{"compound": "Cl-terminated Si0.5Ge0.5(100)-(2×1) (one Cl per dimer atom)", "system": "Mo atom (in Cl2MoO2; bonded to 2 O and 2 Cl, and to Cl of the surface) of reacted MoO2Cl2 (turned into Cl3MoO2 (with Cl from the slab, on Si)), adsorption density 0.82 nm⁻²", "method": "HSE06 ΔSCF on r2SCAN+rVV10 geometries", "remark": "its lab check passed, but had no case like this; one random arrangement of the alloy; its calibration, in a metal, may not carry over; other products may be lower; less sure, as electrons probably drifted into a level that the hole pulls down; functionals disagree widely; less sure for a transition metal in a compound", "BE(Mo 3d5/2) relative to E_vac of the surface prior to adsorption (single-line experimental calibration) [eV]": 237.80}
{"compound": "clean Mo(110)", "system": "surface Mo atom (bonded to 10 Mo, and to Ti and I of the adsorbate; level with the adsorbate-free surface's top heavy atom; one of 4 alike) beside reacted TiI4 (split into I3Ti (on Mo) and I (on Mo)), adsorption density 0.89 nm⁻²", "method": "r2SCAN ΔSCF on r2SCAN+rVV10 geometries", "remark": "its lab check passed, but had no case like this; other products may be lower", "binding energy of the Mo 3d5/2 photoemission line (zero at the Fermi level, calibrated using one measured line) [eV]": 227.56, "Mo 3d5/2 chemical shift referenced to the substrate's own Mo 3d5/2 line [eV]": -0.34, "Mo 3d5/2 BE shift from the substrate line (initial-state part only) [eV]": -0.31, "final-state term of ΔE_B(Mo 3d5/2) relative to the substrate peak [eV]": -0.03}
{"compound": "amorphous HfO2 with a surface fluorine density of 6.7 nm⁻²", "system": "Mo atom (bonded to 6 F, and to O of the surface) of intact adsorbed MoF6, adsorption density 0.84 nm⁻²", "method": "HSE06 ΔSCF on r2SCAN+rVV10 geometries", "remark": "its lab check passed, but had no case like this; one small patch, and a learned potential made the glass; the surface is metastable, as it has a lower form; its calibration, in a metal, may not carry over; a bond of the surface opens; less sure, as electrons probably drifted into a level that the hole pulls down; functionals disagree widely; less sure for a transition metal in a compound", "BE(Mo 3d5/2) relative to E_vac of the surface prior to adsorption (single-line experimental calibration) [eV]": 241.25}
{"compound": "OH-terminated β-Ga2O3(010) with 5.8 terminal and 5.8 bridging hydroxyls per nm²", "system": "Mo atom (in F6Mo; bonded to 6 F, and to O of the surface) of reacted MoF6 (split into F5MoO (with O from the slab, on Ga) and F (on Ga)), adsorption density 0.73 nm⁻²", "method": "HSE06 ΔSCF on r2SCAN+rVV10 geometries", "remark": "its lab check passed, but had no case like this; its calibration, in a metal, may not carry over; other products may be lower; less sure, as electrons probably drifted into a level that the hole pulls down; functionals disagree widely; less sure for a transition metal in a compound", "BE(Mo 3d5/2) relative to E_vac of the surface prior to adsorption (single-line experimental calibration) [eV]": 240.40}